Calculated properties

crystal; space group; case; functional; remark; result
melt-quenched amorphous InGaZnO4 (quench rate 270 K/ps); -; "In atom (bonded to 5 O; 3.74 Å from the defect) at interstitial H (charge -1; as a hydroxyl; nearest metals Ga at 2.5 Å, In at 2.7 Å, Zn at 3.0 Å, In at 3.4 Å and In at 3.5 Å)"; LAK on r2SCAN geometries; "such values missed their lab check, which had only other elements; a learned potential made the glass; it may ionize in a larger cell; metals trap two of the electrons, and in HSE06 such forms are almost never as stable as charge +1"; quadrupole coupling constant C_Q of ¹¹⁵In -232 MHz
one HF molecule on free-standing monolayer h-BN with a ten-atom hole (two fused rings) whose 8 rim atoms each carry one H; -; permeation TS, relaxed defect asymmetric about the sheet plane, one side designated upper; HSE06-D3(BJ) on r2SCAN+rVV10 geometries; -; calculated E_LUMO − E_HOMO at Γ (94 sheet atoms per periodic cell) 5.41 eV
H interstitial in amorphous In-Ga-Zn-O (In:Ga:Zn = 3:2:1); -; Δμ = 0 relative to ½H2, EF = CBM, sample 5 with 174 atoms; DD-PBE0; "a learned potential made the glass; not checked against measurements"; "lowest defect formation energy over all sites, charge state +1 -0.52 eV; formation energy at the most stable site in charge state -1 (hydride only at charge -1) 0.64 eV"
the reaction Mo(PF2)* → Mo* + PF2* on Mo(110); -; -; r2SCAN+rVV10//rev-vdW-DF2; this method puts whole depositions too far uphill; ΔE of reaction with adsorbates at infinite separation -0.13 eV
clean W(110); -; "tetrakis(dimethylamido)hafnium adsorbed on a full inhibitor layer of butanoic acid (bound by nPrCOOH → C4H7O* + O* + ½ H2; 4.0 per nm²), less one molecule per cell,, 10 Pa gas pressure, 1.48 nm² cell"; transition-state theory on rev-vdW-DF2//r2SCAN+rVV10; "not checked against measurements; with estimated vibrations"; base-10 logarithm of the equilibrium fractional coverage of the intact adsorbate at 250 °C, without reactions -5.6
GaN; -; fluorine-hydrogen pair (F(N)–H(i)), charge +1, C1 symmetry, local vibrational mode: the 2nd highest of 4; r2SCAN; -; "mode kinetic energy fraction on the defect H 0.93; mode kinetic energy fraction on the defect F 0.05; polar angle θ of the displacement relative to c (defect H) 57 degrees"
amorphous SiO2 with 4.1 OH per nm²; -; reaction O-H* + HfCl4 → O-HfCl3* + HCl (first ligand exchange), 1.45 nm² cell; r2SCAN+rVV10; "this method missed its lab check on barriers; one patch of a glass that a learned potential made; the reference surface relaxed to a lower form"; "activation energy from the adsorbed state 0.58 eV; ETS relative to separated reactants -0.67 eV; ΔE‡_rev (adsorbed products) 0.28 eV; energetic span of the reaction path, desorption included (largest rise from any state to a later one) 0.68 eV"
clean Cu(111) surface versus an a-SiO2 surface with 4.1 OH groups per nm²; -; "initial uptake of HfCl4 after the inhibitor pyridine (100 Pa; a full layer wherever it stays), precursor partial pressure 10 Pa"; transition-state theory on r2SCAN+rVV10 (no better than guessing on published processes); "this method missed its lab check on sticking probabilities; first steps on ideal surfaces, not a film's selectivity; one patch of a glass that a learned potential made; the limits are for a further step that takes 1 s or no time; the slab has a lower form; this approach missed its lab check on selectivity; uptake on Cu(111) is rough"; "lower bound on the uptake rate on Cu(111) relative to that on SiO2 at 150 °C, as log10 -20.7; lower bound on the uptake rate on Cu(111) relative to that on SiO2 at 250 °C, as log10 -19.8; lower bound on the uptake rate on Cu(111) relative to that on SiO2 at 350 °C, as log10 -7.1; upper bound of log_10(r_Cu(111)/r_SiO2), r = uptake rate, at 150 °C -10.7; upper bound of log_10(r_Cu(111)/r_SiO2), r = uptake rate, at 250 °C -9.4; upper bound of log_10(r_Cu(111)/r_SiO2), r = uptake rate, at 350 °C 0.0"
low-k organosilicate glass (SiCOH) with a 1:1 CH3:Si ratio (Si22C22O33H66 supercell); -; one H2 molecule, TS structure, migration bottleneck in one model cell, d(center–nearest atom) = 1.28 Å in the pristine glass, shortest contact r(H···H) = 2.20 Å; r2SCAN+rVV10; the glass is a bond-switching model; "net Bader charge on the molecule 0.00 e; molecular bond distance d_mol 0.744 Å; displacement of the most displaced atom of the amorphous host 2.03 Å; strain energy of the glass network 0.19 eV"
wurtzite-structure AlN alloyed with La at 25% cation-site occupancy, La atoms filling entire columns along c; -; Al36La12N48 supercell, cell relaxed to zero stress, no domain walls; PBEsol; not checked against measurements; "elastic modulus C11 233 GPa; elastic modulus C12 120 GPa; elastic modulus C13 79 GPa; elastic modulus C33 297 GPa; elastic modulus C44 67 GPa"
thermal ALD of RhAl on Al/Rh-terminated RhAl(110) from RhCp(CO)2, then Al(N(CH3)2)3, then H2; -; doses: 10 Pa for 2 s then 100 Pa for 10 s then 100 Pa for 10 s, with 5 s purges; a mean-field microkinetic model on rev-vdW-DF2 (worse than guessing on published processes); "this model missed its lab check; the model has no sink for the precursor's carbon, so any that stays limits growth; self-limited growth; the cycles swing, perhaps falsely, and their mean is taken"; "net per-cycle Al growth at 300 °C 5.8 atoms/nm²; net per-cycle Rh growth at 300 °C 5.7 atoms/nm²"
Pt(111) bearing a Cp adlayer; -; surface cell area 1.69 nm²; r2SCAN+rVV10//rev-vdW-DF2; "not checked against measurements; a forced packing, past saturation"; average formation energy per adsorbate at a coverage of 4.7 nm⁻², relative to gas-phase CH4 and H2 6.11 eV
wurtzite AlN with Sc on 33.3% of the cation sites, with the dopants confined to every second basal plane; -; stress-free, Al32Sc16N48 cell, uniform polarization reversal through the layered hexagonal structure; LDA; not checked against measurements; "energy barrier for polarization reversal 66.4 meV per formula unit; energy difference between the reversed and initial states at fixed dopant positions 0.0 meV per formula unit"
Mg and W co-doped wurtzite AlN (6.25% and 2.08% of cation sites, respectively); -; fully relaxed, single Al44Mg3WN48 SQS, single domain; PBEsol; not checked against measurements; "elastic modulus C11 354 GPa; elastic modulus C12 133 GPa; elastic modulus C13 107 GPa; elastic modulus C33 308 GPa; elastic modulus C44 105 GPa"
HfO2; P2_1/c, #14; baddeleyite lattice, a < b < c, β = 100°, stretched along [001], other σij = 0; r2SCAN; -; "lateral strain normal to both the tensile axis and [010] at 1% elongation 0.0 %; lateral strain normal to both the tensile axis and [010] at 2.5% elongation -0.2 %; lateral strain normal to both the tensile axis and [010] at 5% elongation -0.5 %; lateral strain normal to both the tensile axis and [010] at 6.2% elongation -0.6 %; lateral strain normal to both the tensile axis and [010] at 7.2% elongation -0.6 %; lateral strain normal to both the tensile axis and [010] at 7.5% elongation -0.6 %"
gaseous VCl3(OSiMe3); -; -; PBE0-D3(BJ); -; "total dipole moment 4.11 D; energy of the highest occupied molecular orbital -7.43 eV; calculated E_LUMO − E_HOMO 3.56 eV; zero-point vibrational correction 314.3 kJ mol⁻¹; S°(298 K) 530 J/(mol K); harmonic ν̃ of the most intense IR band 958 1/cm"
gas-phase ligand-exchange reaction AlCl3 + BH3 → AlHCl2 + BH2Cl; -; -; ωB97X-D3(BJ); -; "length of the newly formed Al–H bond in the first product 1.56 Å; MBO of the newly formed Al–H bond in product 1 0.96; Hirshfeld partial charge on the Al atom of the first product 0.54 e"
Ru substituting for Al at the Σ5 (310)[001] symmetric tilt grain boundary in NiAl with the CsCl structure; -; one impurity atom per 0.78 nm²; PBEsol; not checked against measurements; E_seg,min (from a substitutional site in bulk NiAl, negative if bound) -0.59 eV
Cl-for-O substitution in amorphous In-Ga oxide with 3 In to every 1 Ga; -; at the oxygen site bound to gallium at 1.84 and 1.98 Å and to indium at 2.24 and 2.43 Å prior to defect formation; HSE06 (relaxed in HSE06); "a learned potential made the glass; not checked against measurements; one site in one model; includes a lasting rearrangement of the glass"; reaction energy Er for occupying the vacant O site from ½Cl2 (charge state going from +2 to +1, electron chemical potential at the CBM, negative if downhill) -0.91 eV
HfF4 on an initially clean (100) surface of TiN; -; molecular adsorption, coverage 0.86 nm⁻²; rev-vdW-DF2; -; shortest Hf(adsorbate)-N(surface) bond length 1.98 Å
clean Ru(0001); -; "reaction [C2H5S]* + Ru(tmm)(CO)3 → [C2H5S]Ru(tmm)(CO)2* + CO (Ru(tmm)(CO)3 = tricarbonyl(trimethylenemethane)ruthenium) at a full inhibitor layer of ethanethiol (bound by EtSH → C2H5S* + ½ H2; 6.3 per nm²), 10 Pa gas pressure, 1.57 nm² cell"; transition-state theory on r2SCAN+rVV10; "not checked against measurements; from a constrained structure, not a true saddle; with estimated vibrations"; "log10 of the frequency factor for reaction of the adsorbed molecule in s⁻¹ at 250 °C 12.5; log k (base 10, k in s⁻¹) for the surface reaction from the adsorbed state at 250 °C -37.3"
isolated neutral Os–Bi atom pair; -; lowest electronic state found, unrestricted calculation; scalar-relativistic MP2; unlike r2SCAN's; Nα − Nβ at R = 0.45 Å 3
gadolinium and tantalum co-doped tetragonal-phase Hf0.5Zr0.5O2 (P42/nmc), at 12.5% and 12.5% of cation sites, respectively; -; zero stress, one Hf12Zr12Gd4Ta4O64 special quasirandom structure (SQS); PBEsol; not checked against measurements; "shortest pseudocubic lattice parameter 5.100 Å; intermediate pseudocubic lattice parameter 5.111 Å; maximum pseudocubic lattice parameter 5.179 Å"
Al,Si-codoped polar orthorhombic (Pca2_1) HfO2 with Al on 12.5% and Si on 6.25% of the cation sites and compensating vacancies on 3.12% of the O sites; -; zero stress, single Hf26Al4Si2O62 SQS, single domain, axis 1 ∥ long axis, axis 3 ∥ P (fluorite reference); LDA; not checked against measurements; "elastic modulus C44 64 GPa; elastic modulus C55 51 GPa; elastic modulus C66 88 GPa"